Calculations on an N atom (in C2H6N; bonded to 2 C, and to 2 La of the surface) of the adsorbed product of the step SiMe3(NMe2) → SiMe3* + NMe2* on pristine hexagonal La2O3(0001) (coverage 0.83 per nm²) with r²SCAN+rVV10 (remark: the product may have lower forms) yield a bonded N–C distance of 1.45 Å, a shortest N(adsorbate)–La(surface) bond length of 2.59 Å, a maximum bond length r_max(N–La_surf) of 2.64 Å and a perpendicular height above the outermost heavy atom of the adsorbate-free substrate of 1.3 Å.
With DFT (r2SCAN), we obtain for an O atom (bonded to 1 In, 1 Ga and 1 Zn; 2.92 Å from the defect) at interstitial H (charge +1; as a hydroxyl; nearest metals In at 2.6 Å, In at 2.7 Å, Ga at 3.0 Å, Ga at 3.1 Å and Zn at 3.1 Å) in InGaZnO4 (amorphous, low density, 5.24 g/cm³) (remark: not checked against measurements; a learned potential made the glass; without the cell's charged background, about 0.2 eV higher per unit of positive charge; with the core hole its sign may differ) an initial-state contribution to the O 1s binding energy shift from the average over O atoms in the defect-free film of -0.07 eV and an initial-state oxygen 1s core-electron binding energy minus that of the same atom without the defect of 0.04 eV.
With r²SCAN molecular dynamics, we obtain for one impact of a neutral 15 eV Ar atom on bare silicon (100) with p(2×2) dimer buckling (incident along the normal, aimed at a point 0.1 Å from the highest Si atom, on a line that passes 0.10 Å from Si at the top and 1.82 Å from Si 1.4 Å below the top, slab at 0 K, depths below the host's highest atom, negative above it) (remark: one trajectory, not a mean) an instantaneous slab kinetic energy (t = 74.3 fs) of 7.51 eV, an instantaneous slab kinetic energy (t = 114.9 fs) of 3.73 eV, an instantaneous slab kinetic energy (t = 198.9 fs) of 4.05 eV, an instantaneous slab kinetic energy (t = 267.9 fs) of 3.69 eV, an instantaneous slab kinetic energy (t = 366.9 fs) of 3.22 eV and an instantaneous slab kinetic energy (t = 432.9 fs) of 5.03 eV.
Calculations on an O atom (bonded to 2 Si at 1.60 Å with an angle of 152°; 3.9 Å from the defect's centre; 2.6 Å into the amorphous SiO2 from the interface) at an O vacancy (charge 0; 3.9 Å into the amorphous SiO2 from the interface) in a stack of SiO2 on Si(001) with PBEsol ΔSCF on HSE06 geometries (remark: atoms' shifts narrowly missed their lab check; one small model of the interface) yield an O 1s chemical shift from the average binding energy in the bulk-like region of the amorphous SiO2 in the absence of the defect of -0.35 eV, an initial-state contribution to the O 1s core-level shift relative to the mean line position inside defect-free amorphous SiO2 of -0.13 eV and a final-state relaxation component of the oxygen 1s photoemission shift from the average line inside the amorphous SiO2 before the defect is introduced of -0.22 eV.